[LAK on r²SCAN geometries] a-InGaZnO4 at a low density of 4.75 g/cm³, O atom (bonded to 2 In, 1 Ga and 1 Zn; 2.77 Å from the defect) at an O vacancy holding one H (charge +1; as H on metal; the missing O was bonded to 2 In and 1 Zn; nearest metals In at 1.7 Å, In at 2.4 Å, Ga at 3.1 Å, Zn at 3.3 Å and In at 3.6 Å) (remark: such values missed their lab check; a learned potential made the glass): quadrupole coupling C_Q of ¹⁷O = 2.83 MHz